Simulation summary

Calculations on the (061) surface of Fe5Ir7 (Cmmm) with DFT (r2SCAN) yield a surface energy of 2.36 J/m^2.
With r²SCAN+rVV10, we obtain for GaInSb4 (No. 6) a V/N of 31.1 A^3/atom.